DFT results

At the LDA level, a thin film exposing the (001) face of lithium fluoride (film thickness ~10 Å) shows a calculated band gap E_g of 7.12 eV. According to HSE06@PBE, a (11-20)-oriented ordered Mg0.25Zn0.75S surface (P3m1, trigonal) (film thickness 7.7 Å) has an electron affinity (EA) of 3.04 eV. At the Stillinger-Weber (force field) level, Hg2ZnSeTe2 (Imm2, orthorhombic) shows an atomic volume of 29.8 A^3/atom. At the PET-OMAD-S (machine-learned potential) level, a (10-11)-oriented lithium orthotellurate surface (R-3, rhombohedral) (film thickness 10.0 Å) shows a γ_surf of 0.53 J m⁻². At the MACE-MPA-0+D3(BJ) (machine-learned potential) level, Pb3Si2GeCl18 (R32) shows a highest Γ-point phonon frequency of the simulation cell of 373.7 cm^-1. According to LDA, Heusler MnCo2Sb (Fm-3m, cubic) has a total magnetic moment per atom of 1.49 μ_B/atom. According to optB88-vdW, a nanosheet of Sn3S2Se4 (Cm, monoclinic) (layer number N = 1) has a calculated min. direct gap of 0.854 eV. According to LDA, Si substituting for As (site 2 of 2) in Ga2PAs (R3m) (1 in 8) has a length of lattice vector a of 3.875 Å, a cell parameter along the c axis of 38.20 Å, an avg. dopant–NN distance (4 neighbors) of 2.349 Å and a relative change in volume per atom of -0.292 %.